With r²SCAN+rVV10, we obtain for neutral Sr_In (6-fold site) in SrIn5 (#216) (supercell of 24 atoms, under indium-rich conditions) (remark: doubtful) a defect formation energy of 1.0 eV. With rVV10, we obtain for neutral Sn_Pb (site 5 of 5) in Pb5SnS5Te (#156) (36-atom cell, μi = μi(pure element)) a defect formation energy of 0.2 eV. With DFT (PBEsol), we obtain for a neutral P vacancy (site 1 of 2) in Al5P2Sb3 (R3m) (70-atom cell, from the pure elements) (remark: doubtful) a defect formation energy of 3.2 eV. With hybrid DFT (HSE06), we obtain for a neutral La vacancy (5-fold site) in La3NPBi (P21/m) (24-atom cell, from the pure elements) (remark: doubtful: it includes the strain energy of another functional's geometry) a defect formation energy of 5.6 eV. With MS-B86bl, we obtain for a neutral Ni vacancy (12-fold site) in Ni6In2N (P4/mmm) (36-atom cell, from the pure elements) (remark: doubtful: it includes the strain energy of another functional's geometry) a defect formation energy of 0.7 eV. Calculations on neutral V_Pd in MgScPdNi (#216) (32-atom cell, μi = μi(pure element)) with OFR2 (remark: doubtful: it includes the strain energy of another functional's geometry) yield a defect formation energy of 1.8 eV. Calculations on a neutral Na-on-Ta antisite (site 1 of 2) in NaSr2Ta3O9 (P-3m1) (45-atom cell, from the pure elements) with hybrid DFT (HSE06) (remark: doubtful: it includes the strain energy of another functional's geometry) yield a defect formation energy of -0.7 eV. Calculations on neutral Mo_Nb (site 2 of 2) in TaNb2MoS8 (#25) (24-atom cell, μi = μi(pure element)) with SevenNet-l3i5 (machine-learned potential) (remark: doubtful: it includes the strain energy of another functional's geometry) yield a defect formation energy of 0.3 eV. Calculations on neutral Sc_Hf in Sc3HfSn2C2 (#156) (32-atom cell, μi = μi(pure element)) with r²SCAN+SOC (remark: doubtful: it includes the strain energy of another functional's geometry) yield a defect formation energy of 0.1 eV. Calculations on neutral Sn_Pd (site 2 of 3) in Pd5CuSn2 (#55) (32-atom cell, μi = μi(pure element)) with hybrid DFT (HSE06) (remark: doubtful: it includes the strain energy of another functional's geometry) yield a defect formation energy of 1.3 eV. With DFT-LDA, we obtain for a neutral Al vacancy in TiAlN2 (I-42d) (32-atom cell, from the pure elements) a defect formation energy of 2.4 eV. Calculations on neutral H_i in MgY3Sc3Se8 (#166) (30-atom cell, μi = μi(pure element)) with mBEEF (remark: doubtful: it includes the strain energy of another functional's geometry) yield a defect formation energy of 0.4 eV. With SCAN, we obtain for neutral V_Al (site 5 of 6) in Ir3RhAl6 (#156) (30-atom cell, μi = μi(pure element)) (remark: doubtful: it includes the strain energy of another functional's geometry) a defect formation energy of 3.9 eV. Calculations on neutral V_Sc in Sc3Ru2IrAl3 (#189) (27-atom cell, μi = μi(pure element)) with rSCAN (remark: doubtful: it includes the strain energy of another functional's geometry) yield a defect formation energy of 3.6 eV. Calculations on neutral V_Ag (site 2 of 3) in Mg4Ag3In (#123) (64-atom cell, μi = μi(pure element)) with r²SCAN+SOC (remark: doubtful: it includes the strain energy of another functional's geometry) yield a defect formation energy of 0.6 eV. With hybrid DFT (HSE06), we obtain for neutral V_Nb in NbAuAl (#187) (36-atom cell, μi = μi(pure element)) (remark: doubtful: it includes the strain energy of another functional's geometry) a defect formation energy of 1.1 eV. Calculations on neutral V_Sc in La2YSc (#8) (36-atom cell, μi = μi(pure element)) with DFT (r2SCAN) (remark: doubtful: it includes the strain energy of another functional's geometry) yield a defect formation energy of 1.1 eV. Calculations on a neutral Y vacancy (4-fold site) in Y3Al2 (P4/mbm) (30-atom cell, Al-rich) with hybrid DFT (HSE06) (remark: doubtful: it includes the strain energy of another functional's geometry) yield a defect formation energy of 1.6 eV. Calculations on neutral Ge_Al in Y3NiAl3Ge2 (#157) (27-atom cell, μi = μi(pure element)) with r²SCAN+SOC yield a defect formation energy of 0.4 eV. Calculations on neutral V_Te (site 5 of 5) in ordered W0.25Mo0.75Se0.75Te1.25 (#1) (24-atom cell, μi = μi(pure element)) with MS1 (remark: doubtful: it includes the strain energy of another functional's geometry) yield a defect formation energy of 2.7 eV. Calculations on neutral Ca_Sr (site 2 of 2) in Sr3Ca4Zn (#123) (32-atom cell, μi = μi(pure element)) with DFT (r2SCAN) yield a defect formation energy of 0.0 eV. Calculations on neutral Ti_W (site 1 of 3) in Hf3Ti2W3C4 (#156) (48-atom cell, μi = μi(pure element)) with MACE-MPA-0 (machine-learned potential) yield a defect formation energy of -1.4 eV. With WC, we obtain for neutral Pd_i in Ba6PdAg5 (#12) (36-atom cell, μi = μi(pure element)) (remark: doubtful: it includes the strain energy of another functional's geometry) a defect formation energy of -0.8 eV. With PET-OMat-S (machine-learned potential), we obtain for neutral V_Mo (site 2 of 3) in ordered W0.125Mo0.875 (#166) (supercell of 32 atoms, under molybdenum-rich conditions) a defect formation energy of 3.0 eV. Calculations on neutral V_Hf in Mg3Hf2TaN6 (#12) (36-atom cell, μi = μi(pure element)) with MACE-MPA-0 (machine-learned potential) yield a defect formation energy of 4.7 eV. Calculations on neutral N_i in CaPt3B (#187) (30-atom cell, μi = μi(pure element)) with r²SCAN+SOC (remark: doubtful: it includes the strain energy of another functional's geometry) yield a defect formation energy of 1.9 eV. Calculations on neutral Mg_Ga in MgGa2SnO6 (#164) (40-atom cell, μi = μi(pure element)) with DFT (r2SCAN) yield a defect formation energy of 0.2 eV. With hybrid DFT (HSE06), we obtain for neutral V_S in TlYbS2 (#166) (28-atom cell, μi = μi(pure element)) (remark: doubtful: it includes the strain energy of another functional's geometry) a defect formation energy of 0.0 eV. Calculations on neutral N_i in V2AlN (#166) (28-atom cell, μi = μi(pure element)) with hybrid DFT (HSE06) (remark: doubtful: it includes the strain energy of another functional's geometry) yield a defect formation energy of -1.1 eV. With DFT-LDA, we obtain for neutral Pb_Zn in Pb3Zn2S5 (#12) (30-atom cell, μi = μi(pure element)) (remark: doubtful: it includes the strain energy of another functional's geometry) a defect formation energy of -0.3 eV. With DFT-LDA, we obtain for neutral V_K in K3AuSe2 (#167) (24-atom cell, μi = μi(pure element)) (remark: doubtful: it includes the strain energy of another functional's geometry) a defect formation energy of 3.4 eV. With DFT (PBEsol), we obtain for a neutral Ag interstitial in NaAgO (Cmme) (24-atom cell, from the pure elements) a defect formation energy of 2.8 eV.